{"compound": "tetragonal bismuth thorium nitride BiTh2N2", "space_group": "I4/mmm, no. 139", "method": "DFT-r2SCAN", "magnetization M [μ_B/atom]": 0.00}
{"compound": "CuMn2O5", "space_group": "C2/c", "method": "r2SCAN+U+rVV10", "K_0 [GPa]": 200}
{"compound": "orthorhombic SiPN3 (101) surface", "space_group": "Pmn2_1, no. 31", "method": "DFT-r2SCAN", "remark": "may be polar", "E_surf [J/m2]": 1.52}
{"compound": "MnCo8", "space_group": "I4/mmm", "method": "DFT-r2SCAN", "ΔH_f [eV/atom]": -0.01}
{"compound": "chalcopyrite BeSiP2 (102) surface", "method": "DFT-r2SCAN", "E_surf [J/m2]": 1.27}
{"compound": "tetragonal calcium lanthanum aluminum oxide CaLaAlO4", "space_group": "I4mm, no. 107", "method": "DFT-r2SCAN", "atomic volume [Å³/atom]": 12.1}
{"compound": "BaLaF5", "space_group": "C2/c", "method": "DFT-r2SCAN", "magnetization M [μ_B/atom]": 0.00}
{"compound": "chalcopyrite zinc silicon diarsenide", "space_group": "I-42d, no. 122", "system": "light: sun, lifetime: 1, gap: HSE06, bands: semilocal", "method": "AMSET (on r2SCAN's bands)", "μ_e in the photovoltaic cell [cm²/Vs]": 496.4, "μ_h in the photovoltaic cell [cm²/Vs]": 462.2}
{"compound": "orthorhombic intermetallic Pt5Ga2Al", "space_group": "Pbam, no. 55", "method": "DFT-r2SCAN", "K_0 [GPa]": 209}
{"compound": "cubic strontium gold antimonide Sr2AuSb (331) surface", "space_group": "Fm-3m, no. 225", "method": "r2SCAN+rVV10", "E_surf [J/m2]": 0.70}
{"compound": "ordered inverse spinel manganese orthotitanate", "method": "r2SCAN+U", "density [g/cm^3]": 4.51, "signed distance to the hull of all other phases (positive above) [meV/atom]": 0, "experimental value": "density = 4.49 g/cm³ (α)"}
{"compound": "tetragonal cesium vanadium oxide Cs2V3O8", "space_group": "P4bm, no. 100", "method": "DFT-r2SCAN", "energy gain of the most stable altermagnetic configuration over the lowest non-altermagnetic one [meV per magnetic atom]": -1.5}
{"compound": "monoclinic platinum silicide Pt6Si5", "space_group": "P2_1/m, no. 11", "method": "DFT-r2SCAN", "magnetization M [μ_B/atom]": 0.00}
{"compound": "rhombohedral intermetallic Sc3MgIr4", "space_group": "R-3m, no. 166", "method": "DFT-r2SCAN", "magnetization M [μ_B/atom]": 0.00}
{"compound": "tetragonal gold indium selenide AuInSe2", "space_group": "I-42m, no. 121", "method": "DFT-HSE06", "calculated E_g (direct) [eV]": 2.65, "density [g/cm^3]": 6.55, "signed distance to the hull of all other phases (positive above) [meV/atom]": -32}
{"compound": "rhombohedral intermetallic MnCo2Al4", "space_group": "R-3m, no. 166", "method": "DFT-r2SCAN", "density [g/cm^3]": 5.05, "signed distance to the hull of all other phases (positive above) [meV/atom]": 22, "E_coh per atom [eV/atom]": 4.27, "DOS(E_F) [per eV per atom]": 0.33}